PtSi, (110) film, about 8 Å thick
functional: DFT-HSE06
work function φ: 4.87 eV

monoclinic Sc₂HfSiO₇ [Cm], neutral O vacancy (site 2 of 5), 44-atom cell, from the pure elements
functional: DFT-HSE06
formation energy E_f: 6.64 eV

hexagonal Fe₂Ga₂S₅ [P6₃/mmc]
functional: HLE17
remark: not the ground state
calculated energy gap: 0.00 eV

rhombohedral Nb₈Cu₃NiAl₁₂ [R3̄m]
functional: DFT-r2SCAN
average volume per atom: 15.0 A^3/atom

orthorhombic Ca₄AuGa₃ [Pmm2], Ag substitutional on Au, 1 in 4
functional: DFT-r2SCAN
average DOS within approximately ±0.4 eV of the Fermi level: 0.612 states/eV per atom

tetragonal CaWO₄, (101)-oriented surface, 14.2 Å film
functional: DFT-HSE06
calculated energy gap: 5.92 eV

tetragonal PtAg [P4/nmm], (110)-oriented surface, 5.9 Å film
functional: mBEEF
remark: doubtful: it includes the strain energy of another functional's geometry
surface energy σ: 1.35 J/m²

hexagonal AgIn₃ [P6̄m2], (112̄0)-oriented surface, 8.1 Å film
functional: SCAN+rVV10
remark: doubtful: the cells may differ in a second way, such as a distortion that only some of them made, so their differences needn't come from the stated change
work function φ: 4.12 eV

zinc blende MgS
functional: DFT-r2SCAN
bulk modulus B: 60 GPa
experimental value: MgS (Fm-3m): bulk modulus 78.9 GPa

ZrAuZn2 [Fm-3m], (110) surface, 9.0 Å film
functional: DFT-HSE06
remark: doubtful: it includes the strain energy of another functional's geometry
surface energy σ: 1.08 J/m²

monoclinic VZn₂CdGa₃ [C2/m]
functional: r²SCAN+SOC
remark: doubtful: the cell and its end members may not have kept one structure
energy relative to the composition-weighted average of VZn₃Ga₃ and VCd₃Ga₃ in their R3̄m forms: 16.40 meV/atom

orthorhombic BiSbTe₃ [Pmn2₁], sheet, 1 layer
functional: PET-MAD-S 1.6+D3(BJ) (machine-learned potential)
cleaving energy: 0.33 J/m²

tetragonal PtAu₂Cu₄ [I4/mmm], neutral Cu self-interstitial, 28-atom cell, from the pure elements
functional: DFT-HSE06
remark: doubtful: it includes the strain energy of another functional's geometry
formation energy E_f: -0.43 eV

monoclinic ZnCdHg₄Se₂Te₄ [C2]
functional: BEEF-vdW
effective mass of electrons: 0.36 m0

VRuFePt [Pmmm], neutral V-on-Fe antisite, 32-atom cell
functional: r²SCAN+rVV10
remark: doubtful
average DOS within approximately ±0.4 eV of the Fermi level: 0.694 states/eV per atom
spin polarisation of the electronic states near the Fermi level: -40.76 %
total spin magnetic moment of the cell: 13.54 Bohr magnetons
highest spin moment of any atom: 3.159 Bohr magnetons

RuCoNiAl3 [P4mm], Sn substituting for Al (next to 6 Al, 4 Co and 4 Ni), 1 in 12
functional: DFT-PBEsol
cell parameter a: 2.956 Å
lattice parameter c: 8.523 Å
avg. dopant–NN distance (14 neighbors): 2.713 Å
volumetric strain based on volume per atom: 2.400 %